Calculated properties

PET-MAD-S 1.6 (machine-learned potential) run on LuScInN3 (space group I4mm) finished: elastic constant C44 = 137.2 GPa, Poisson's ratio (Hill average) = 0.207, longitudinal speed of sound in a polycrystal = 6.477 km/s, transverse speed of sound in a polycrystal = 3.938 km/s, elastic Debye temperature = 559.9 K
PET-OMat-S (machine-learned potential) run on rhombohedral InVNAs (space group #160) finished: elastic constant C44 = 1.05 GPa, Poisson's ratio (Hill average) = 0.400
PET-OMat-S (machine-learned potential) run on Cd2ZnSeTe2 (space group I-4m2) finished: elastic constant C44 = 21.91 GPa, Poisson's ratio (Hill average) = 0.325, longitudinal speed of sound in a polycrystal = 3.333 km/s, transverse speed of sound in a polycrystal = 1.698 km/s, elastic Debye temperature = 178.7 K
PET-OMAD-S (machine-learned potential) run on tetragonal PdO (space group P42/mmc) finished: elastic constant C44 = 29.06 GPa, Poisson's ratio (Hill average) = 0.405, longitudinal speed of sound in a polycrystal = 5.066 km/s, transverse speed of sound in a polycrystal = 2.028 km/s, elastic Debye temperature = 296.2 K
MACE-MPA-0+D3(BJ) (machine-learned potential) run on trigonal CdBeSSe (space group #156) finished: elastic constant C44 = 18.94 GPa, Poisson's ratio (Hill average) = 0.333, longitudinal speed of sound in a polycrystal = 4.656 km/s, transverse speed of sound in a polycrystal = 2.329 km/s, elastic Debye temperature = 282.0 K
PET-OMAD-S (machine-learned potential) run on Nb2CSi (space group P-6m2) finished: elastic constant C44 = 142.3 GPa, Poisson's ratio (Hill average) = 0.281, longitudinal speed of sound in a polycrystal = 6.912 km/s, transverse speed of sound in a polycrystal = 3.812 km/s, elastic Debye temperature = 530.2 K
DFT-PBEsol run on CuAu-I ordered InGaAs2 finished: elastic constant C44 = 42.23 GPa, Poisson's ratio (Hill average) = 0.275, Vickers hardness (empirical estimate) = 4.890 GPa, longitudinal speed of sound in a polycrystal = 4.370 km/s, transverse speed of sound in a polycrystal = 2.434 km/s, elastic Debye temperature = 274.5 K
DFT-PBEsol run on hexagonal BaAgSb (space group #194) finished: elastic constant C44 = 26.91 GPa, Poisson's ratio (Hill average) = 0.243, longitudinal speed of sound in a polycrystal = 3.526 km/s, transverse speed of sound in a polycrystal = 2.054 km/s, elastic Debye temperature = 217.6 K